MnCaSiO<sub>4</sub> (Cmcm) by r²SCAN+U => elastic stiffness C11 198 GPa, elastic stiffness C12 41.3 GPa, elastic stiffness C13 73.7 GPa, elastic stiffness C22 231 GPa, elastic stiffness C23 96.2 GPa, elastic stiffness C33 276 GPa
NiWB<sub>2</sub> (Pnma) by r2SCAN => elastic stiffness C11 516 GPa, elastic stiffness C12 252 GPa, elastic stiffness C13 185 GPa, elastic stiffness C22 519 GPa, elastic stiffness C23 227 GPa, elastic stiffness C33 574 GPa
SmCs<sub>3</sub>P<sub>2</sub>S<sub>8</sub> (P2<sub>1</sub>/c) by r²SCAN+rVV10 => elastic stiffness C46 -2.0 GPa
InBiS<sub>3</sub> (Pnma) by r²SCAN+rVV10 => elastic stiffness C11 59.1 GPa, elastic stiffness C12 29.6 GPa, elastic stiffness C13 32.4 GPa, elastic stiffness C22 95.1 GPa, elastic stiffness C23 24.7 GPa, elastic stiffness C33 69.1 GPa
GaAu<sub>2</sub>Mg<sub>8</sub> (C2/m) by r2SCAN => elastic stiffness C46 -1.1 GPa
AlBa<sub>2</sub>Ge (P2<sub>1</sub>/m) by r2SCAN => elastic stiffness C11 44.7 GPa, elastic stiffness C12 12.8 GPa, elastic stiffness C13 18.0 GPa, elastic stiffness C22 66.0 GPa, elastic stiffness C23 15.1 GPa, elastic stiffness C33 54.2 GPa
In<sub>6</sub>IrCa (P4/mmm) by r2SCAN => elastic stiffness C11 93.0 GPa, elastic stiffness C12 41.3 GPa, elastic stiffness C13 48.4 GPa, elastic stiffness C33 93.1 GPa, elastic stiffness C44 21.2 GPa, elastic stiffness C66 26.0 GPa
C<sub>6</sub>H<sub>16</sub>Cl<sub>2</sub>N<sub>2</sub>O<sub>3</sub> (P2<sub>1</sub>) by r²SCAN+rVV10 => elastic stiffness C11 25.8 GPa, elastic stiffness C12 19.9 GPa, elastic stiffness C13 14.4 GPa, elastic stiffness C22 38.0 GPa, elastic stiffness C23 20.0 GPa, elastic stiffness C33 21.5 GPa